Calculations on a C-on-Si antisite complexed with a vanadium-on-Si substitution in 4H-SiC (4H polytype, charge -1, spin 1, on the quasi-cubic site of Si and the quasi-cubic site of Si, about C1 symmetry, nucleus: Si with 4 C at 1.85 to 1.91 Å, 3.06 Å from the atom with the most spin) with DD-PBE0 on HSE06 geometries yield a ∫(ρ↑ − ρ↓) dV over the atom's Voronoi cell of 0.009 electrons. Calculations on a Sc-on-Al substitution (ScAl) in α-Al₂O₃ in R3̄c (charge -1, spin 1/2, about C1 symmetry, nucleus: Sc with 6 O at 2.04 to 2.19 Å, part of the defect and with the most spin) with DD-PBE0 on HSE06 geometries yield a ∫(ρ↑ − ρ↓) dV over the atom's Voronoi cell of 0.745 electrons. Calculations on Ga on Sn's site next to Zn on Sn's site in rutile SnO2 in P42/mnm (charge -2, spin 1/2, about Cs symmetry, nucleus: Sn with 6 O at 1.99 to 2.11 Å, 3.71 Å from the atom with the most spin) with HSE06 yield a ∫(ρ↑ − ρ↓) dV over the atom's Voronoi cell of 0.000 electrons. Calculations on a C-on-O substitution complexed with interstitial H (C_O–Hᵢ) in o-HfO₂ in Pca2₁ (charge 0, spin 1/2, on the O site with 3 Hf at a mean 2.10 Å, about C1 symmetry, nucleus: Hf with 6 O at 2.05 to 2.27 Å and 1 C at 2.27 Å, 2.27 Å from the atom with the most spin) with r2SCAN on HSE06 geometries (remark: this charge is never the stable one; the electron may be partly the host's own) yield a ∫(ρ↑ − ρ↓) dV over the atom's Voronoi cell of 0.035 electrons. Calculations on a Sn-on-La substitution (SnLa) in hexagonal La₂O₃ in P3̄m1 (charge -2, spin 1/2, about C1 symmetry, nucleus: La with 7 O at 2.34 to 3.04 Å, 3.67 Å from the atom with the most spin) with PBEsol on HSE06 geometries (remark: this charge is never the stable one) yield a ∫(ρ↑ − ρ↓) dV over the atom's Voronoi cell of 0.054 electrons. Calculations on Ir on Zn's site in wurtzite ZnO in P63mc (charge +2, spin 1/2, about Cs symmetry, nucleus: Ir with 5 O at 1.92 to 2.07 Å, part of the defect and with the most spin) with PBEsol on HSE06 geometries (remark: sensitive to the k-mesh) yield a ∫(ρ↑ − ρ↓) dV over the atom's Voronoi cell of 0.445 electrons. Calculations on a F-on-O substitution complexed with a La-on-Zr substitution (FO–LaZr) in ordered Hf₀.₅Zr₀.₅O₂ in Pc (polar orthorhombic phase, Hf and Zr in alternate (001) planes, charge +1, spin 1/2, on the O site with 2 Hf and 1 Zr at a mean 2.11 Å, about C1 symmetry, nucleus: Hf with 7 O at 2.01 to 2.33 Å, 2.09 Å from the atom with the most spin) with PBEsol on HSE06 geometries (remark: a lower, rearranged state exists) yield a ∫(ρ↑ − ρ↓) dV over the atom's Voronoi cell of -0.007 electrons. With HSE06, we obtain for a F-on-O substitution complexed with a Hf-on-Ge substitution (FO–HfGe) in hexagonal GeO₂ (charge 0, spin 1/2, about C1 symmetry, nucleus: Hf with 3 O at 1.90 to 1.93 Å and 1 F at 1.97 Å, part of the defect, 3.17 Å from the atom with the most spin) (remark: this charge is never the stable one) a ∫(ρ↑ − ρ↓) dV over the atom's Voronoi cell of 0.049 electrons, a s-orbital spin population in the atom's PAW sphere of 0.001 electrons, a site-projected net spin of p character (PAW sphere) of 0.003 electrons and a d-projected spin magnetization within the atom's PAW sphere of 0.007 electrons.